Within r²SCAN+rVV10, GeRbTe3 in P-1 is found to have an occupied Te 5s band centre relative to the VBM of -10.56 eV, a 5p-projected electron count per Te site in the occupied bands of 4.4 and an occupied Te 5p band centre relative to the VBM of -2.04 eV.

MgTi2W in P4/mmm was studied in r2SCAN, where its ρλ along the worst axis equals 20.0 ×10⁻¹⁶ Ω m².